Simulation summary

CsCl-type RbBr (Pm$\bar{3}$m), +2.25% [110] uniaxial strain, lateral dimensions fixed
functional: GGA-PBE
remark: doubtful
hole effective mass (harmonic mean over directions): 1.322 m_e

monoclinic Al$_6$GaSbAs$_6$ (Cm)
functional: AM05
remark: doubtful
hole effective mass (harmonic mean over directions): 0.229 m_e

tetragonal Zr$_2$PbSrO$_6$ (P4/mmm), in the SrPbTi$_2$O$_6$ lattice
functional: SCAN
remark: doubtful
hole effective mass (harmonic mean over directions): 0.660 m_e

ScAl3N4 (Cm), +1% biaxial strain in the (100) plane
functional: GGA-PBE
hole effective mass (harmonic mean over directions): 2.704 m_e
strain energy per atom: 2.160 meV/atom
average in-plane stress (tensile positive): 3.057 GPa

In6AlSb7 (Cm), on the lattice of Ga6AlSb7
functional: GGA-PBE
hole effective mass (harmonic mean over directions): 0.095 m_e

triclinic Pt$_2$ZnCdF$_{12}$ (P$\bar{1}$), -4.5% (001) biaxial strain, out-of-plane dimension fixed
functional: PBE+rVV10L
remark: doubtful
hole effective mass (harmonic mean over directions): 3.201 m_e

rhombohedral GeSi$_4$C$_5$ (R3m)
functional: GFN1-xTB (tight binding)
hole effective mass (harmonic mean over directions): 1.028 m_e
Voigt–Reuss–Hill shear modulus: 129.6 GPa
polycrystalline Young's modulus (Hill): 318.8 GPa
C11: 384.2 GPa
C12: 119.8 GPa

Li2TaNbO6 (R3), -2.25% biaxial strain in the (11-20) plane, other dimensions held
functional: GGA-PBEsol
remark: doubtful
hole effective mass (harmonic mean over directions): 2.333 m_e
strain energy per atom: 11.91 meV/atom

tetragonal Ti$_2$CaSrO$_6$ (I$\bar{4}$2m)
functional: AM05
remark: doubtful
hole effective mass (harmonic mean over directions): 1.800 m_e

orthorhombic Pb$_2$Cs$_2$Br$_3$I$_3$ (Pmmm)
functional: GGA-PBE
hole effective mass (harmonic mean over directions): 0.164 m_e
Voigt–Reuss–Hill shear modulus: 7.46 GPa
polycrystalline Young's modulus (Hill): 19.41 GPa

soda niter (NaNO$_3$)
functional: PBEsol+D3(BJ)
remark: doubtful
hole effective mass (harmonic mean over directions): 6.746 m_e

monoclinic NbTaO$_5$ (Pm), under uniaxial strain of -1% in the [001] direction
functional: GGA-PBEsol
hole effective mass (harmonic mean over directions): 1.855 m_e

BaSr2Ti2SnO9 (P3m1), +3% biaxial strain in the (11-20) plane, other dimensions held
functional: rSCAN
hole effective mass (harmonic mean over directions): 1.335 m_e

monoclinic Ge$_2$SSe$_3$ (C2), under biaxial strain of -1.2% in the (001) plane
functional: r²SCAN
remark: doubtful
hole effective mass (harmonic mean over directions): 0.550 m_e

rhombohedral ScLiTe$_2$ (R$\bar{3}$m)
functional: GGA-PBEsol
hole effective mass (harmonic mean over directions): 0.262 m_e

rhombohedral GeSnBr$_2$I$_2$ (R3m), under uniaxial strain of -2.4% in the [1$\bar{1}$00] direction
functional: GGA-PBE
hole effective mass (harmonic mean over directions): 1.788 m_e

orthorhombic ZrPbO$_3$ (Amm2), under biaxial strain of -0.8% in the (010) plane
functional: DFT-LDA
hole effective mass (harmonic mean over directions): 0.524 m_e
strain energy per atom: 1.310 meV/atom
average in-plane stress (tensile positive): -1.877 GPa

monoclinic VMn$_2$BiO$_7$ (Cm)
functional: LAK
remark: doubtful
hole effective mass (harmonic mean over directions): 2.198 m_e

Pb2TiHfO6 (P4/mmm)
functional: rSCAN
hole effective mass (harmonic mean over directions): 0.463 m_e

triclinic HgCdAg$_2$As$_2$S$_6$ (P1)
functional: DFT-LDA
remark: doubtful
hole effective mass (harmonic mean over directions): 0.712 m_e

LaLuAl2O6 (P-3m1)
functional: GGA-PBE
remark: doubtful
hole effective mass (harmonic mean over directions): 1.910 m_e

orthorhombic SiGe (Pmm2), +3% (001) biaxial strain, out-of-plane dimension fixed
functional: DFT-LDA
remark: doubtful: the gap is so narrow that the bands may be inverted
hole effective mass (harmonic mean over directions): 0.162 m_e

hexagonal HgPb$_5$S$_6$ (P$\bar{6}$m2)
functional: r²SCAN
hole effective mass (harmonic mean over directions): 0.272 m_e

NaLiP2Se4 (Cm), on the lattice of NaLiAs2Se4
functional: mBJ
hole effective mass (harmonic mean over directions): 0.141 m_e